Calculated properties

DFT-PBEsol gives GeMoSi$_7$W$_3$ [Cm] ((001) biaxial strain, ε = +3.6%) an electronic density of states near the Fermi level (within about 0.4 eV) of 0.165 states/eV per atom, an elastic strain energy of 51.85 meV/atom and a mean in-plane stress σ$_∥$ (positive = tensile) of 15.83 GPa.
DFT-r2SCAN predicts that Mo$_2$N$_3$W [Cmc2$_1$] ((001) plane strained biaxially by +1.5%, remaining dimensions unchanged) has an electronic density of states near the Fermi level (within about 0.4 eV) of 0.461 states/eV per atom, an elastic strain energy of 10.82 meV/atom and a mean in-plane stress σ$_∥$ (positive = tensile) of 11.55 GPa.
DFT-PBEsol predicts that Au$_8$Ca$_3$ [Im$\bar{3}$m] (at 4.5 GPa) has an electronic density of states near the Fermi level (within about 0.4 eV) of 0.410 states/eV per atom.
DFT-PBE predicts that AlNbC2 [P3m1] (on the lattice of AlVC2) has an electronic density of states near the Fermi level (within about 0.4 eV) of 0.191 states/eV per atom.
PBE+D3(BJ) gives ordered Zr$_{0.5}$Ti$_{0.5}$Se$_2$ [P$\bar{3}$m1] an electronic density of states near the Fermi level (within about 0.4 eV) of 0.274 states/eV per atom.
rev-vdW-DF2 predicts that NiMn [Amm2] (at 15 GPa) has an electronic density of states near the Fermi level (within about 0.4 eV) of 1.313 states/eV per atom and a maximum spin magnetic moment on a single atom of 1.561 Bohr magnetons.
r2SCAN+rVV10 gives AsBi$_7$Se$_4$ [P3m1] (applied [1$\bar{1}$00]–[0001] shear of +3%) an electronic density of states near the Fermi level (within about 0.4 eV) of 0.365 states/eV per atom.
PBEsol+D3(BJ) gives AlBP$_2$ [P$\bar{6}$m2] an electronic density of states near the Fermi level (within about 0.4 eV) of 0.292 states/eV per atom.